DFT results

At the AFQMC on cohesion (with the RPA's size correction) level, ZnAlON [Pmn2$_1$] shows a cohesive energy from auxiliary-field quantum Monte Carlo of 4.878 eV atom⁻¹ and a ratio of the correlation contribution to the total cohesive energy of 36 %. At the r2SCAN level, Ba$_2$P$_7$Br [P2$_1$/m] shows a theoretical density of 3.61 g/cm3, an energy relative to competing phases of -23 meV/atom and an atomization energy per atom of 3.85 eV atom⁻¹. At the HSEsol level, Cu$_2$ZnSnTe$_2$Se$_2$ [C2] shows a magnetic moment per atom of 0.00 Bohr magnetons per atom. At the a learned potential, Reuss's bound at 300 K, on a structure that the potential relaxed and DFT didn't level, D022 TaNi3 [I4/mmm] shows a Reuss-averaged bulk modulus B$_R$ at room temperature (ML potential) of 216.0 GPa. At the r2SCAN+rVV10 level, antiperovskite Ca3SnO [Pm-3m] shows an E$_{form}$ of -1.85 eV atom⁻¹. According to r2SCAN, Sr$_4$Nb$_4$O$_{11}$(1 1 1) [P4/mmm] has a surface energy γ of 1.29 J m⁻². According to r2SCAN, the (11-20) surface of MnCo2Ga4 [R-3m] has an E$_{vac}$ − E$_F$ of 4.67 eV. At the r2SCAN level, NbMn$_2$(10$\bar{1}$0) [P6$_3$/mmc] shows a surface energy γ of 2.24 J m⁻². According to r2SCAN, WRu$_3$ [P$\bar{6}$m2] has a magnetic moment per atom of 0.00 Bohr magnetons per atom. At the r2SCAN+U level, Bi$_4$MnFe$_3$O$_{12}$ [P1] shows a V/N of 12.6 Å^3/atom. At the the RPA on the rivals' mixture (on r2SCAN's orbitals) level, Ti$_2$Nb$_3$B$_6$ [Cmmm] shows a RPA energy with respect to decomposition products of 19 meV/atom. At the r2SCAN level, Sc$_2$CuSi$_3$(1 1 1) [Fmmm] shows a surface energy γ of 1.17 J m⁻².